Computed values

PBEsol predicts that a sheet of VSnS4 (+2% uniaxial strain in its plane, at right angles to a shortest lattice vector) has an electronic DOS in a window of about ±0.2 eV centered on the Fermi energy of 0.447 states/eV per atom, an electron spin polarization in an energy window around EF of 48.60 %, a largest atomic spin magnetic moment of 0.695 μB, an elastic strain energy of 3.111 meV/atom and a uniaxial stress as force per unit width (positive for tension) of 1.389 N/m.
PBEsol predicts that ZrVIrSi₂ (space group I-4m2, tetragonal) has a crystal density of 8.380 g cm⁻³, an average distance from each atom to its closest neighbor of 2.475 Å, a cell length a of 3.929 Å, a lattice parameter c of 10.03 Å and a mean Ir-site bond distance (CN = 8) of 2.584 Å.
MACE-MPA-0 (machine-learned potential) gives AlGaMgSe4 (space group R3m) an elastic modulus C44 of 10.40 GPa, a VRH Poisson's ratio of 0.319, a polycrystalline longitudinal sound velocity of 3.772 km/s, a S-wave velocity of the polycrystalline material of 1.945 km/s and a Debye temperature from elastic constants of 222.9 K.
GFN1-xTB (tight binding) predicts that MoSSe (space group P-6m2, hexagonal) (+1% uniaxial strain along [11-20]) (remark: doubtful: it relaxed to a cell whose proportions differ from the given one's by over 8%) has a hole effective mass mh* harmonically averaged over directions of 1.443 mₑ, an elastic strain energy of 0.741 meV/atom and an applied uniaxial stress (σ > 0 for tension) of 1.224 GPa.
GW (G0W0 from PBE) gives ZnO (space group F-43m, cubic) (-1% biaxial strain in the (111) plane) a theoretical lowest direct band-gap energy E_dir of 1.702 eV. As measured, unstrained ZnO (zinc blende, F-43m) has a band gap of 3.27 eV.
BLYP gives WCrSi₄ (space group Cmmm, orthorhombic) (+1.6% biaxial strain in the (001) plane) an electronic DOS in a window of about ±0.2 eV centered on the Fermi energy of 0.099 states/eV per atom.
PBE gives rutile TiO₂ (+3% biaxial strain in the (001) plane) a hole effective mass mh* harmonically averaged over directions of 1.923 mₑ, an elastic strain energy of 18.12 meV/atom and a mean in-plane stress σ∥ (positive = tensile) of 8.657 GPa. In experiments on unstrained TiO2 (anatase, I41/amd), the hole mass is 0.8 m_e (298 K).
PBE0 predicts that Pb₂SnTiO₆ (space group P4/mmm, tetragonal) has a theoretical lowest direct band-gap energy E_dir of 4.252 eV.
PBEsol predicts that InBN₂ (space group P-4m2, tetragonal) has an effective mass of electrons of 0.16 mₑ.
PET-OMat-S (machine-learned potential) predicts that Fe₄CoNi₃ (space group P4mm, tetragonal) (+2.4% biaxial strain in the (100) plane) has an elastic strain energy of 14.18 meV/atom and a mean in-plane stress σ∥ (positive = tensile) of 8.237 GPa.
revTPSS gives Ti₂NbVSi₄ (space group Pmmm, orthorhombic) an electronic DOS in a window of about ±0.2 eV centered on the Fermi energy of 0.547 states/eV per atom.
AM05 gives B2 TiCu (started as CsCl type) a theoretical E_gap of 0.00 eV.
WC gives ReVS4 (space group P-6m2) (remark: doubtful: it includes the strain energy of another functional's geometry) a ΔHf of -0.84 eV atom⁻¹.
PBEsol predicts that La₂TiFeO₆ (space group R-3, rhombohedral) (-1% biaxial strain in the (0001) plane) has an electronic DOS in a window of about ±0.2 eV centered on the Fermi energy of 0.348 states/eV per atom, an electron spin polarization in an energy window around EF of -100 %, a largest atomic spin magnetic moment of 3.544 μB, an elastic strain energy of 2.301 meV/atom and a mean in-plane stress σ∥ (positive = tensile) of -2.883 GPa.
HSE06@PBE predicts that Li₂Pb₂Mg₂O₅ (space group P-3m1, trigonal) has a theoretical E_gap of 1.00 eV.
LDA predicts that Ge3C (space group P3m1) (+0.8% biaxial strain in the (0001) plane) has an electronic DOS in a window of about ±0.2 eV centered on the Fermi energy of 0.190 states/eV per atom.